At the r²SCAN level, an O atom (bonded to 1 In, 1 Ga and 2 Zn; 3.78 Å from the defect) at an O vacancy (charge 0; the missing O was bonded to 1 In and 2 Ga; nearest metals Ga at 1.7 Å, In at 2.0 Å, Ga at 2.1 Å, Ga at 3.0 Å and Zn at 3.3 Å) in amorphous InGaZnO4 (cooled at 270 K/ps) (remark: such values missed their lab check; a learned potential made the glass) shows a quadrupole coupling C_Q of ¹⁷O of 3.14 MHz and a field-gradient asymmetry η of 0.85.